Formula	Symmetry	Functional	Volume [Å³/atom]
tetragonal Rh$_{2}$Pd	I4/mmm	r²SCAN	14.1
Al2Te5	I4/m	DFT-LDA	29.3
monoclinic Rb$_{6}$Li$_{2}$Ag$_{4}$BiSb$_{3}$	Cm	HSE	36.2
orthorhombic CsGaP	Immm	PET-OMAD-S (machine-learned potential)	31.5
tetragonal Ni$_{6}$SnTe$_{2}$	I4mm	MACE-MPA-0 (machine-learned potential)	15.4
monoclinic ordered Ta$_{0.5}$Nb$_{0.5}$As$_{2}$	P2/m	GGA-PBEsol	17.7
rhombohedral BaSrRhGe	R3m	r²SCAN	35.3
orthorhombic Ti$_{2}$PdSiGe	Pmc2$_{1}$	r²SCAN	15.2
monoclinic Pb$_{3}$Zn$_{2}$Sn$_{3}$S$_{8}$	Cm	PET-MAD-S 1.6 (machine-learned potential)	25.5
monoclinic ordered Na$_{0.25}$Li$_{0.75}$N$_{3}$	C2/m	PET-MAD-S 1.6 (machine-learned potential)	11.6
monoclinic Al$_{6}$NP$_{3}$As$_{2}$	Pm	PET-MAD-S 1.6 (machine-learned potential)	19.2
Lu2ZrO5	Cmcm	r²SCAN	14.9